Computed values

Cu at the bcc Mo Σ5 (310)[001] symmetric tilt GB, substituting on the most compressed Mo site, one solute atom per 0.78 nm² by r²SCAN (remark: this method missed its lab check) -> segregation energy from a substitutional site in bulk Mo (negative if bound) 0.02 eV